Simulation summary

DFT-PBEsol gives the Σ83 (735)[11-2] symmetric tilt grain boundary in rock-salt MgO (remark: from thin grains and few k-points, so it can be tenths of an eV off; the two grains' band edges are offset, which narrows the gap) a highest occupied level relative to the bulk valence band maximum of 0.37 eV and a lowest empty level relative to the bulk conduction band minimum of -1.14 eV.
RPBE//rev-vdW-DF2 gives the reaction MoO2(acac)2* + H* → MoO2(acac)* + Hacac* on Mo(110) (Hacac: acetylacetone (enol), acac: acetylacetonate) (remark: this method puts whole depositions too far uphill) a reaction energy (each species adsorbed separately) of 0.77 eV.
ωB97M-V/SMD//B3LYP-D4 predicts that the first intermediate in the aqueous cleavage of the Si-O bond of Si(OSiH3)2(NH2)-OSiH3 (a cluster model of silicon oxynitride) by HF2⁻ (3 further explicit waters, etchant at 1 mol/L, associative path; at this point: adduct) has a Si-O Wiberg bond order (bond to the leaving group) of 0.67, an intrinsic atomic orbital charge on the central Si of 1.88 e, an intrinsic atomic orbital charge on the leaving O of -1.01 e and a Si-F Wiberg bond order (new bond) of 0.47.
r2SCAN+rVV10 gives a C atom (in C9H24HfN3; bonded to 3 H and C; one of 3 alike) of the adsorbed product of the step O-H* + Hf(NEtMe)4 → O-Hf(NEtMe)3* + HNEtMe on OH-terminated β-Ga2O3(010) with 5.8 terminal and 5.8 bridging hydroxyls per nm² (adsorbed at a surface density of 0.73 × 10¹⁴ per cm²) (remark: the product may have lower forms) a bond length C-H of 1.09 Å, a bond length C-C of 1.53 Å and a height above the adsorbate-free surface's top heavy atom of 2.3 Å.
r2SCAN+rVV10 gives a Cl atom (bonded to Al of the surface) of reacted Cl2 (split into Cl (on O) and Cl (on Al)) on pristine α-Al2O3(0001) (adsorbed at a surface density of 0.73 × 10¹⁴ per cm²) (remark: other products may be lower) a bond length Cl-Al (to the surface) of 2.13 Å and a height above the adsorbate-free surface's top heavy atom of 2.6 Å.
HSE06 (relaxed in HSE06) predicts that a substitutional fluorine impurity (F_O) in an amorphous oxide of In and Ga in the atomic ratio 3:1 (first shell of the O site before the defect is introduced: Ga at 1.95 Å, In at 2.14, 2.26 and 2.45 Å) (remark: a learned potential made the glass; not checked against measurements; one site in one model) has a reaction energy of filling the O vacancy (negative if favourable) (from ½F2, charge 0 when empty and +1 when filled, Fermi level at the conduction band minimum) of -4.59 eV and a reaction energy of filling the O vacancy (negative if favourable) (from ½F2, charge +2 when empty and +1 when filled, Fermi level at the conduction band minimum) of -4.29 eV.
scalar-relativistic r2SCAN predicts that the isolated neutral Ru–Os diatomic system (lowest electronic state found, unrestricted calculation) has an expectation value of S² (0.9 Å apart) of 6.07, an expectation value of S² (1 Å apart) of 6.03, an expectation value of S² (1.1 Å apart) of 6.01, an expectation value of S² (1.2 Å apart) of 2.01, an expectation value of S² (1.3 Å apart) of 2.01 and an expectation value of S² (1.4 Å apart) of 2.01.
DFT-PBEsol predicts that perovskite CaZrO3 ((001) film at 0% biaxial strain, space group Pnma, pseudocubic axes a ≤ b) (remark: the same calculation in PBEsol on the r2SCAN+rVV10 structure missed its lab check) has an optical permittivity along a of 4.71, an optical permittivity along b of 4.63 and an optical permittivity along c of 4.71.
CCSD(T)//PBE0-D3(BJ) gives the gas-phase reaction Si(OMe)3(OPh) → Si(OMe)3 + OPh (remark: not checked against measurements) a bond dissociation enthalpy at 298 K of 451.1 kJ/mol.
DFT (r2SCAN) gives O vacancy in amorphous In–Ga–Zn–O with a cation ratio In:Ga:Zn of 3:2:1 (realization no. 1 of the 174-atom cell, electron chemical potential at the CBM, atomic reference ½O2) (remark: a learned potential made the glass; not checked against measurements) a formation energy at the most stable site (charge +2) of 2.15 eV and a formation energy at the most stable site (charge 0) of 2.56 eV.
optB88-vdW//rev-vdW-DF2 predicts that the NH3/Ir(111) adsorption system (remark: the same calculation in rev-vdW-DF2 missed its lab check) has an adsorption energy (negative if bound) of -1.28 eV.
ωB97M-V//ωB97X-D3(BJ) predicts that the post-reaction complex of the abstraction MoCl5 + CH3 → MoCl4 + CH3Cl in the gas phase (spin triplet) (remark: not checked against measurements) has an enthalpy at 298 K relative to the separated reactants of -230.9 kJ/mol.
rev-vdW-DF2 predicts that the reaction Al(CH3)ClI* → AlClI* + CH3* on Al/Sc-terminated Al3Sc(111) (remark: this method puts whole depositions too far uphill) has a reaction energy (each species adsorbed separately) of 0.46 eV.
ωB97X-D3(BJ) gives gaseous SiH(SiH3)2⁻ (singlet, anion of: hydridobis(silyl)silicon) a zero-point energy of 1.543 eV.
r2SCAN + one-dimensional multiphonon theory with HSE06 coupling gives N_i in wurtzite gallium(III) nitride (total spin moment of 2 μB in the +1 charge state and 1 μB in the 0 charge state) (remark: from an extrapolated curve; depends on where the coupling is taken; such values missed their lab check badly, and real capture can be far faster) a direct multiphonon capture cross-section at 300 K (hole capture at charge 0) of 1.4e-16 cm².
DFT (r2SCAN) gives an H atom (no metal; nearest O at 2.27 and 2.44 Å; H at 0.748 Å) at an O vacancy holding two H (charge +1; as H2; the missing O was bonded to 1 In, 2 Ga and 1 Zn; nearest metals Ga at 2.1 Å, Ga at 2.3 Å, In at 2.4 Å, Zn at 2.8 Å and Ga at 3.4 Å) in amorphous oxide with a metal composition of In:Ga:Zn = 2:3:1 (remark: not checked against measurements; a learned potential made the glass; this form is never the stable one in HSE06) an isotropic ¹H hyperfine coupling of 20.9 MHz, a principal ¹H hyperfine value (smallest in size) of 18.2 MHz, a principal ¹H hyperfine value (middle in size) of 20.7 MHz and a principal ¹H hyperfine value (largest in size) of 23.9 MHz.
ωB97M-V//ωB97X-D3(BJ) gives the gas-phase reaction MoH2Cp2 + cyclo[OSiH2OSiH2OSiH2] → MoH(OSiH2OSiH2OSiH3)Cp2 (second reactant: a molecular model of a siloxane ring of three Si; surface modeled: silica) a Eckart tunneling factor at the highest transition state (100 °C) of 1.1, a Eckart tunneling factor at the highest transition state (200 °C) of 1.1, a Eckart tunneling factor at the highest transition state (300 °C) of 1.1 and a Eckart tunneling factor at the highest transition state (400 °C) of 1.
r2SCAN+rVV10 gives Fm3̄m Al0.67Sc0.33N with oxygen on 12.5% of its anion sites and charge-compensating vacancies on 4.17% of its cation sites (stress-free, Al30Sc16N42O6 SQS supercell, one configuration) a volume per cation site of 18.66 Å³.
ωB97M-V//r2SCAN+rVV10 predicts that the etch reaction MgCl2(s) + N2H4(g) → MgCl2(N2H4)(g) of solid MgCl2 (R-3m) (remark: only r2SCAN+rVV10 has a lab check's verdict) has an overall reaction energy per atom removed of 1.36 eV.
hybrid DFT (HSE06) gives the H_i–H_i complex in β-trisilicon tetranitride (charge -1, spin 1/2, about Cs symmetry, nucleus: N with 3 Si at 1.71 to 1.75 Å, 1.75 Å from the atom with the most spin, mean of 2 alike, the lower in isotropic coupling's size of 2 such) (remark: this charge is never the stable one) a net p spin on the atom (in its PAW sphere) of 0.009 electrons.
DFT-PBEsol gives niobium(II) sulfide (P-6m2, #187) (r2SCAN-optimized geometry) a ballistic conductance per area (across the (0001) plane) of 1.10 ×10¹⁵ S/m², a ballistic conductance per area (across the (10-10) plane) of 0.830 ×10¹⁵ S/m², a ballistic conductance per area (across the (11-20) plane) of 0.835 ×10¹⁵ S/m² and a ballistic conductance per area (across the (10-11) plane) of 0.959 ×10¹⁵ S/m².
hybrid DFT (HSE06) predicts that C_O in monoclinic hafnium dioxide (O site, CN = 3 (Hf), d_avg = 2.08 Å, M = 1 μB (q = +3), 0 μB (q = +2)) (remark: it has rearranged away from the named sites; one charge is never the lowest (negative U); the spin is unsure; such barriers missed their lab check, and real ones can be far lower) has a classical capture barrier from the configuration-coordinate curves (electron capture at charge +3) of 0.77 eV and a Marcus capture barrier (electron capture at charge +3) of 0.54 eV.
HSE06 on r2SCAN geometries predicts that SnO2:As (P42/mnm, 4.17% of the Sn sublattice, [As] = 1.1×10²¹ cm⁻³) (periodically doped with neutral impurities, r2SCAN cell parameters from before doping, excluding SOC) (remark: not checked against measurements) has a shift of the valence band edge on doping (aligned at the host's cores) of 0.001 eV, a spectral weight kept by the valence band edge of 99 %, a share of the valence band edge on As of 0.0 %, a shift of the conduction band edge on doping (aligned at the host's cores) of -0.437 eV, a spectral weight kept by the conduction band edge of 91 % and a share of the conduction band edge on As of 6.4 %.
r2SCAN with HSE06 band edges predicts that Ga_Nb in B-niobia (C2/c, #15) (under the most favourable growth conditions for the dopant, Δμ_Ga = -3.64 eV and Δμ_Nb = -7.36 eV relative to the elemental phases) (remark: not checked against measurements) has a formation energy with Fermi level at valence band top (charge 0) of 3.92 eV, a formation energy with Fermi level at valence band top (charge -2) of 6.12 eV and a formation energy with Fermi level in mid gap of 2.06 eV.